1. isolated Br atom on free-standing 1L h-BN with a hexagonal six-atom pore whose 6 rim atoms are each bonded to one H: transition-state theory on rev-vdW-DF2 on r2SCAN+rVV10 geometries (remark: not checked against measurements; the atom probably desorbs more easily than it passes; rough, by a factor of ten or more; no tunnelling) log10 of the rate constant in s⁻¹ for crossing the barrier through the sheet from the landing site at 25 °C -9.3, log10 of the rate constant in s⁻¹ for crossing the barrier through the sheet from the landing site at 400 °C 2.2
2. one He atom on free-standing monolayer 1H-MoS₂ with O in place of one S of the upper face: transition-state theory on HSE06-D3(BJ) on r2SCAN+rVV10 geometries (remark: not checked against measurements; rough, by a factor of ten or more; no tunnelling) log10 k (through-sheet barrier-crossing rate k in s⁻¹ per opening, from gas at 1 bar, 25 °C) -85.8, log10 k (through-sheet barrier-crossing rate k in s⁻¹ per opening, from gas at 1 bar, 400 °C) -34.3
3. one S atom on free-standing graphene with a single C vacancy whose 3 rim atoms are replaced by N: transition-state theory on rev-vdW-DF2 on r2SCAN+rVV10 geometries (remark: not checked against measurements; bonds of the sheet break open; the atom probably desorbs more easily than it passes; rough, by a factor of ten or more; no tunnelling) log10 of the rate constant in s⁻¹ for crossing the barrier through the sheet from the landing site at 25 °C -37.0, log10 of the rate constant in s⁻¹ for crossing the barrier through the sheet from the landing site at 400 °C -9.3
4. one F atom on free-standing graphene with a single C vacancy whose 3 rim atoms are replaced by N: transition-state theory on HSE06-D3(BJ) on r2SCAN+rVV10 geometries (remark: not checked against measurements; the atom probably desorbs more easily than it passes; rough, by a factor of ten or more; no tunnelling) log10 of the rate constant in s⁻¹ for crossing the barrier through the sheet from the landing site at 25 °C -54.6, log10 of the rate constant in s⁻¹ for crossing the barrier through the sheet from the landing site at 400 °C -17.2
5. single Br atom on a freestanding 1H-MoS₂ monolayer with one S vacancy in the top surface: transition-state theory on r2SCAN+rVV10 (remark: not checked against measurements; bonds of the sheet break open; the atom probably desorbs more easily than it passes; rough, by a factor of ten or more; no tunnelling) log10 of the barrier-crossing rate through the sheet in s⁻¹, guest landed from above, 25 °C -126.3, log10 of the prefactor for crossing the barrier through the sheet in s⁻¹ (from where it lands from above, 25 °C) 12.2, log10 of the barrier-crossing rate through the sheet in s⁻¹, guest landed from above, 400 °C -49.1, log10 of the prefactor for crossing the barrier through the sheet in s⁻¹ (from where it lands from above, 400 °C) 12.2
6. one F atom + pristine 1L-WSe₂ (1H phase, no substrate): transition-state theory on r2SCAN+rVV10 (remark: not checked against measurements; the atom probably desorbs more easily than it passes; rough, by a factor of ten or more; no tunnelling) log10 of the rate constant in s⁻¹ for crossing the barrier through the sheet from the landing site at 25 °C -40.5, log10 of the prefactor for crossing the barrier through the sheet in s⁻¹, from where it lands, 25 °C 11.5, log10 of the rate constant in s⁻¹ for crossing the barrier through the sheet from the landing site at 400 °C -11.5, log10 of the prefactor for crossing the barrier through the sheet in s⁻¹, from where it lands, 400 °C 11.6
7. single silicon atom on a suspended graphene membrane with one six-membered ring removed and the 6 pore-rim atoms replaced by oxygen: transition-state theory on rev-vdW-DF2 on r2SCAN+rVV10 geometries (remark: not checked against measurements; bonds of the sheet break open; assumes that the spin changes freely; rough, by a factor of ten or more; no tunnelling) log10 of the rate constant in s⁻¹ for crossing the barrier through the sheet from the landing site at 25 °C -33.8, log10 of the rate constant in s⁻¹ for crossing the barrier through the sheet from the landing site at 400 °C -7.7
8. single Br atom on pristine freestanding graphene: transition-state theory on HSE06-D3(BJ) on r2SCAN+rVV10 geometries (remark: not checked against measurements; bonds of the sheet break open; the atom probably desorbs more easily than it passes; rough, by a factor of ten or more; no tunnelling) log10 of the rate constant in s⁻¹ for crossing the barrier through the sheet from the landing site at 25 °C -249.4, log10 of the rate constant in s⁻¹ for crossing the barrier through the sheet from the landing site at 400 °C -104.2
9. single Ar atom on free-standing monolayer 1H-WSe₂ with two Se vacancies, one per face, as close together as possible: transition-state theory on RPBE-D3(0) on r2SCAN+rVV10 geometries (remark: not checked against measurements; bonds of the sheet break open; new bonds form within the sheet; rough, by a factor of ten or more; no tunnelling) log10 k (through-sheet barrier-crossing rate k in s⁻¹ per opening, from gas at 1 bar, 25 °C) -98.4, log10 k (through-sheet barrier-crossing rate k in s⁻¹ per opening, from gas at 1 bar, 400 °C) -40.1
10. one S atom on free-standing monolayer h-BN, single B vacancy with 3 rim atoms replaced by O: transition-state theory on r2SCAN+rVV10 (remark: not checked against measurements; bonds of the sheet break open; the atom probably desorbs more easily than it passes; rough, by a factor of ten or more; no tunnelling) log10 of the rate constant in s⁻¹ for crossing the barrier through the sheet from the landing site at 25 °C -31.2, log10 of the prefactor for crossing the barrier through the sheet in s⁻¹, from where it lands, 25 °C 11.7, log10 of the rate constant in s⁻¹ for crossing the barrier through the sheet from the landing site at 400 °C -7.2, log10 of the prefactor for crossing the barrier through the sheet in s⁻¹, from where it lands, 400 °C 11.8